Rb2ZrCl2I4 (space group C2/m), under biaxial strain of +0.5% in the (001) plane | hybrid DFT (HSE06) | atomic volume: 41 Å^3/atom
BeCd2Te3 (space group P3m1), -1.2% biaxial strain in the (0001) plane | SevenNet-0+D3(BJ) (machine-learned potential) | atomic volume: 29 Å^3/atom
MgZn4Se3Te2 (space group R3m), under biaxial strain of +1% in the (0001) plane | DFT (PBEsol) | atomic volume: 26 Å^3/atom
HfZr3Pd2 (space group P4mm), 8 GPa | SevenNet-0 (machine-learned potential) | atomic volume: 19 Å^3/atom